| Formula | Symmetry | System | Theory | Remark | net magnetization [μB/atom] |
|---|---|---|---|---|---|
| hexagonal Mn2Ge | P63/mmc | ferromagnetic (11-20) sheets with alternating magnetization | optB88-vdW | - | 0.00 |
| orthorhombic KLa2MnO5 | Immm | ++− spin pattern | HSE06 | - | 0.15 |
| LuMnOTe2 | C2/m | - | r²SCAN | - | 0.82 |
| hexagonal Y6FeAs2 | P-62m | - | GGA-PBEsol | - | 0.01 |
| hexagonal RuCo5 | P-62m | - | GGA-PBEsol | - | 0.96 |
| trigonal V2Sn2S7Se | P3m1 | at the lattice parameters of Nb2Sn2S7Se | TM | - | 0.17 |
| cubic MnNi7 | Im-3m | at the lattice parameters of MnFe7 | GGA-PBEsol | - | 0.90 |
| tetragonal Mg7MnO8 | P4/mmm | +0.5% axial strain in the [110] direction | HSE06 | - | 0.31 |
| cubic RhCo7 | Fm-3m | - | SOGGA | - | 1.55 |
| orthorhombic Ni4In | Imma | - | r2SCAN+rVV10 | - | 0.30 |
| tetragonal Cr5Ir | P4/mmm | under biaxial strain of -1.5% in the (001) plane | r²SCAN | doubtful | 0.42 |
| tetragonal HgMn6Te7 | I-4m2 | - | LAK | - | 2.14 |
| Eu2Zn2GeSn | P-6m2 | - | HSE12s | doubtful: it relaxed to a cell whose proportions differ from the given one's by over 8% | 2.34 |
| monoclinic Ti4MoSe8 | C2/m | - | HSE06 | - | 0.13 |
| RbCuInF6 | P-31m | - | HSE06 | doubtful: the run may have ended in a false, metastable or unconverged electronic or spin state | 0.11 |
| CsCl-type cobalt monosilicide | Pm-3m | -1.6% axial strain in the [001] direction | rSCAN | - | 0.45 |
| Ir3Co4Ru | Cm | - | HSEsol | - | 1.23 |
| orthorhombic VAu2 | Cmcm | under biaxial strain of -0.5% in the (001) plane | r²SCAN | - | 0.00 |
| orthorhombic Na2CoSe2 | Ibam | magnetic configuration: parallel | GGA-PBEsol | - | 0.56 |
| cubic Ca3CoO | Pm-3m | magnetic configuration: parallel | GGA-PBEsol | - | 0.15 |
| monoclinic BiCrCl6 | C2 | - | AM05+U+SOC | - | 0.37 |
| natrochalcite-type RbH3Cu2S2O10 | - | at the lattice parameters of KH3Cu2S2O10 | LDA+U | - | 0.11 |
| Co2Pt6Ni | Fmmm | - | r²SCAN | - | 0.80 |
| hexagonal Y3Ni2MnAl3 | P-62m | - | vdW-DF-cx | - | 0.33 |